First-principles data

Compound  Symmetry  Method  Result
PbV(OH)2F3  P-1  r2SCAN+U+rVV10  computed minimum direct energy gap 1.84 eV; computed band-gap energy (incl. SOC) 1.77 eV
La2NiIr3Sn4  P-4m2  r2SCAN  Fermi-level DOS projected onto La 5d orbitals (per eV per La atom) 0.69; Fermi-level DOS projected onto La 4f orbitals (per eV per La atom) 0.080; Fermi-level DOS projected onto Ni 3d orbitals (per eV per Ni atom) 0.64; Fermi-level DOS projected onto Ir 5d orbitals (per eV per Ir atom) 0.55; Fermi-level DOS projected onto Sn 5s orbitals (per eV per Sn atom) 0.040; Fermi-level DOS projected onto Sn 5p orbitals (per eV per Sn atom) 0.37
CrVSe3  P21/m  r2SCAN  band gap pressure coefficient -13.3 meV/GPa; computed dE_g/d ln V 0.77 eV; computed logarithmic volume derivative of the minimum direct bandgap -0.71 eV; slope of ln(magnetic moment) vs. ln(volume) 0.41; K 58.4 GPa
Cs4SeS  P4/mmm  r2SCAN+rVV10  elastic shear modulus 5.5 GPa; tensile modulus 14.8 GPa; Poisson's ratio 0.34; crystallographic density Dx 3.86 g/cm3; K 15.6 GPa; universal anisotropic index 0.27
C17H11ClO2  P21  r2SCAN+rVV10  NN C–H separation 1.08 angstrom; NN C–O separation 1.22 angstrom; dNN(C–C) 1.34 angstrom; NN C–Cl separation 1.73 angstrom
monoclinic barium magnesium disilicate  -  r2SCAN shifted to the HSE06 gap  direct absorption onset at α = 1 μm⁻¹ 6.74 eV; computed offset of the absorption onset above the band gap 0.48 eV; direct absorption onset at α = 10 μm⁻¹ 7.49 eV; absorption coefficient at 589 nm from direct transitions 0.00 per μm; theoretical maximum power conversion efficiency of a 0.5 μm thick solar cell from direct absorption 0.0 %
BaMg4Ge3  P4/mmm  r2SCAN  abs(CQ) for Mg 1.17 MHz; maximum magnesium nuclear quadrupole resonance (NQR) frequency 0.325 MHz
La6Sb3AsS2  C2/m  r2SCAN+rVV10  imaginary part of the interband dielectric function at 3 eV 8.5; imaginary part of the interband dielectric function at 5 eV 7.4
Ca2Ir2InGe3  Cm  r2SCAN  number of electrons in occupied 5d states per Ir atom 8.2; centroid of the occupied Ir 5d PDOS (EF = 0) -2.87 eV; number of electrons in occupied 5s states per In atom 1.3; centroid of the occupied In 5s PDOS (EF = 0) -5.75 eV; number of electrons in occupied 5p states per In atom 2.3; centroid of the occupied In 5p PDOS (EF = 0) -3.11 eV
DyZnGa  P63/mmc  r2SCAN  imaginary part of the interband dielectric function at 0.5 eV 128; imaginary part of the interband dielectric function at 0.75 eV 33; imaginary part of the interband dielectric function at 1 eV 18; imaginary part of the interband dielectric function at 1.25 eV 22; imaginary part of the interband dielectric function at 1.5 eV 24; imaginary part of the interband dielectric function at 2 eV 12
SrIrAs2  R-3m  r2SCAN  ε1 at 633 nm 8.9; imaginary part of the dielectric function at 633 nm 10
ScZrCoCu  F-43m  r2SCAN  enthalpy of formation -0.2 eV per atom